Simulation summary

Formula & Case & Theory & Remark & log10 of the uptake rate on H-terminated Si(110) over that on SiO$_2$ at 400 °C & log10 of the uptake rate on H-terminated Si(110) over that on SiO$_2$ at 500 °C & log10 of the uptake rate on H-terminated Si(110) over that on SiO$_2$ at 600 °C \\
\hline
Si(110), with one H on each top Si atom versus amorphous SiO2 with 4.1 OH per nm² & initial uptake of Si3H8 with no inhibitor, precursor at 10 Pa & transition-state theory on rev-vdW-DF2//r2SCAN+rVV10 (no better than guessing on published processes) & this method missed its lab check on sticking probabilities; first steps on ideal surfaces, not a film's selectivity; one patch of a glass that a learned potential made; the slab has a lower form; this approach missed its lab check on selectivity & -7.7 & -6.6 & -5.7 \\